surface reaction CH2N_ads → CH2_ads + N_ads on IrAl(110), Al/Ir termination by optB88-vdW//rev-vdW-DF2 (remark: not checked against measurements) -> reaction energy at infinite separation of the adsorbed species 0.82 eV
clean Si(001)-(2×1) apart from the reaction site, reaction Ge2H5* → GeH2* + GeH3* (decomposition of an adsorbed fragment; the group's GeH3 moves to a surface Si atom that is two bonds from its site, and its Ge atom bonds to a surface Si atom that is three or more bonds from its site) at the two atoms of one dimer (Si-Ge2H5 and Si-H), periodic surface cell, 2.36 nm² by HSE06-D3(BJ)//r²SCAN+rVV10 (remark: not checked against measurements; the surface rearranged as it relaxed) -> energy of reaction to the product, lowest-energy site found -0.80 eV
AlFI(a) → AlI(a) + F(a) on the Al-terminated (110) face of Al3Ti by rev-vdW-DF2 (remark: this method puts whole depositions too far uphill) -> reaction energy at infinite separation of the adsorbed species 0.48 eV
the reaction SiF2I* → SiF2* + I* on Si-terminated PtSi(011) (axes b < a < c) by RPBE//rev-vdW-DF2 (remark: not checked against measurements) -> reaction energy at infinite separation of the adsorbed species -0.26 eV
the reaction N(CH3)2* → CH3NCH2* + H* on Cu(111) by RPBE//rev-vdW-DF2 (remark: not checked against measurements) -> reaction energy at infinite separation of the adsorbed species 0.04 eV
a-MoO3 surface (4.1 OH nm⁻²) representing the native oxide of molybdenum, reaction O-H* + HfCl4 → O-HfCl3* + HCl at a full inhibitor layer of (dimethylamino)trimethylsilane (bound by SiMe3(NMe2) + H* → SiC3H9* + C2H7N; 2.7 per nm²), less one molecule per cell,, simulation cell cross-section 1.46 nm² by ωB97M-V//r²SCAN+rVV10 (remark: not checked against measurements; a surface atom is drawn up, over an unknown barrier; one patch of a glass that a learned potential made) -> reaction energy before product desorption, relative to the separated reactants -0.44 eV, reaction energy from the separated reactants to the separated products -0.24 eV
CH2C(CH2)NCHC(ads) → CH2C(CH2)N(ads) + CHC(ads) on δ-Ni2Si(100) with Ni termination, axes b < a < c by RPBE//rev-vdW-DF2 (remark: not checked against measurements; the surface itself rearranges) -> reaction energy at infinite separation of the adsorbed species -0.05 eV
reaction Mo(CH2CHCH2)(Cp)* → Mo(CH2CHCH2)* + (Cp)* on Mo(321) by r²SCAN+rVV10//rev-vdW-DF2 (remark: this method puts whole depositions too far uphill) -> reaction energy at infinite separation of the adsorbed species -0.28 eV
Ru(0001) (clean surface), reaction Ru(tmm)(CO)3 → C7H5O3Ru* + H* (by C-H scission; Ru(tmm)(CO)3 = tricarbonyl(trimethylenemethane)ruthenium) at a full inhibitor layer of methanesulfonic acid (bound by MeSO3H → CH3SO3* + ½ H2; 5.7 per nm²), simulation cell cross-section 1.57 nm² by optB88-vdW//r²SCAN+rVV10 (remark: not checked against measurements; includes a rearrangement of the surface; the inhibitors move aside, over an unknown barrier) -> reaction energy before product desorption, relative to the separated reactants 1.93 eV
dissociation step Mo(HCl)(NH2)Cl2(ad) → Mo(NH2)Cl2(ad) + HCl(ad) on β-Mo2N(001) with mixed Mo/N termination by optB88-vdW//rev-vdW-DF2 (remark: this method puts whole depositions too far uphill) -> reaction energy at infinite separation of the adsorbed species 0.07 eV
(001)-(2×1) surface of Si with a Ge surface layer one atom thick, clean away from the reaction site, reaction Si2H5* → SiH2* + SiH3* (decomposition of an adsorbed fragment; the group's SiH3 moves to a surface Ge atom that is three or more bonds from its site, and its Si atom bonds to a surface Ge atom that is two bonds from its site) at the two atoms of one dimer (Ge-Si2H5 and Ge-H), periodic surface cell, 2.36 nm² by r²SCAN+rVV10 (remark: not checked against measurements) -> energy of reaction to the product, lowest-energy site found -0.50 eV
non-crystalline Si3N4 with 4.3 surface NH2 and 4.3 surface NH per square nanometer, reaction [C2H3O2]* + Mo(C6H6)2 → [C2H3O2]Mo(C6H6)* + C6H6 at a full inhibitor layer of acetic acid (bound by AcOH + NH2* → C2H3O2* + NH3; 4.3 per nm²), simulation cell cross-section 1.16 nm² by HSE06-D3(BJ)//r²SCAN+rVV10 (remark: not checked against measurements; a structure isn't fully relaxed; its edge-sharing tetrahedra may be unusually reactive; one patch of a glass that a learned potential made; the slab has a lower form) -> reaction energy before product desorption, relative to the separated reactants 0.12 eV, reaction energy from the separated reactants to the separated products 1.61 eV
a-Al2O3 with a surface OH coverage of 7.2 per nm², reaction EtI → I* + C2H5* (EtI = iodoethane), simulation cell cross-section 1.11 nm² by rev-vdW-DF2//r²SCAN+rVV10 (remark: not checked against measurements; one patch of a glass that a learned potential made; other bonds change too; the slab has a lower form) -> ΔE, separated reactants → adsorbed products, annealed surface -0.14 eV
N2* dissociation to 2 N* on Ir(111) by RPBE//rev-vdW-DF2 (remark: not checked against measurements) -> reaction energy at infinite separation of the adsorbed species 0.38 eV
CH3C(CH)CH2(a) → CH3C(C)CH2(a) + H(a) on the Al-terminated (110) face of Al3Ta by optB88-vdW//rev-vdW-DF2 (remark: not checked against measurements) -> reaction energy at infinite separation of the adsorbed species 0.35 eV
the reaction AlH3Cl* → AlH2Cl* + H* on Al/Sc-terminated Al3Sc(111) by RPBE//rev-vdW-DF2 (remark: this method puts whole depositions too far uphill) -> reaction energy at infinite separation of the adsorbed species -0.50 eV
clean TiN (100) facet, reaction Si(nPr)Cl3 → SiC3H7Cl2* + Cl* (Si(nPr)Cl3 = trichloro(propyl)silane), simulation cell cross-section 1.16 nm² by rev-vdW-DF2//r²SCAN+rVV10 (remark: not checked against measurements) -> reaction energy before product desorption, relative to the separated reactants -2.23 eV
clean AlAs(110), reaction Mg (adatom) + Al (top layer) → Mg (top layer) + Al (adatom) (an adatom's exchange into the top layer), 1.36 nm² cell by r²SCAN+rVV10 (remark: not checked against measurements) -> energy of reaction 0.53 eV, energy of reaction to the product, lowest-energy site found -0.28 eV
H-passivated Si(001)-2×1, except at the reaction site, with a single Sn atom in the closest non-bonded top-layer site of the same type, reaction Cl* + H* → HCl(g) (recombinative desorption) at neighbouring atoms of two dimers in one row (Si-Cl and Si-H), periodic surface cell, 2.36 nm² by RPBE//r²SCAN+rVV10 (remark: not checked against measurements) -> reaction energy to the separated products 2.75 eV
surface reaction CH3N(CH3)CH2CN(CH)CH3_ads → CH3N(CH2)CH2CN(CH)CH3_ads + H_ads on CoAl(110), Al/Co termination by rev-vdW-DF2 (remark: not checked against measurements) -> reaction energy at infinite separation of the adsorbed species -0.40 eV
the reaction CC(O)O* → CO2* + C* on Rh(211) by r²SCAN+rVV10//rev-vdW-DF2 (remark: not checked against measurements; the slab's lower magnetic state isn't used) -> reaction energy at infinite separation of the adsorbed species -0.57 eV
dissociation step *CH3CH2C(O)CCHCHC → *CH3CH2CO + *CCHCHC on the (0001) facet of Co by rev-vdW-DF2 (remark: not checked against measurements) -> reaction energy at infinite separation of the adsorbed species 0.24 eV
amorphous HfO2 with 6.7 OH per nm², reaction MoCl5 → MoCl4* + Cl* at a full inhibitor layer of 3-hexyne (bound by hexyne + H* → C6H11*; 2.5 per nm²), 1.19 nm² cell by HSE06-D3(BJ)//r²SCAN+rVV10 (remark: not checked against measurements; in the adsorbed product the ligand only bridges to the surface; includes a rearrangement of the surface; one patch of a glass that a learned potential made) -> reaction energy before product desorption, relative to the separated reactants -2.05 eV
a-SiO2 with a surface OH coverage of 4.1 per nm², reaction Ru(PhEt)(Et-chd) → Ru(PhEt)* + Et-chd (Ru(PhEt)(Et-chd) = (1-ethyl-1,4-cyclohexadiene)(ethylbenzene)ruthenium) at a full inhibitor layer of (dimethylamino)trimethylsilane (bound by SiMe3(NMe2) + H* → SiC3H9* + C2H7N; 2.8 per nm²), simulation cell cross-section 1.45 nm² by ωB97M-V//r²SCAN+rVV10 (remark: not checked against measurements; one patch of a glass that a learned potential made; other bonds change too; the slab has a lower form) -> reaction energy from the separated reactants to the separated products 1.41 eV